Calculated properties

GeH4 in I-43m; SCAN+rVV10 (remark: doubtful); directional harmonic mean hole mass ⟨1/m_h*⟩⁻¹: 1.112 mₑ
ZnAl4Sb4S in R3m; rSCAN; directional harmonic mean hole mass ⟨1/m_h*⟩⁻¹: 0.229 mₑ
Ti2ZrGeO8 in Cm, at a pressure of 5 GPa; GLLB-SC (remark: doubtful); directional harmonic mean hole mass ⟨1/m_h*⟩⁻¹: 5.006 mₑ
InAsS3Se in P1; PBEsol (remark: doubtful); directional harmonic mean hole mass ⟨1/m_h*⟩⁻¹: 0.957 mₑ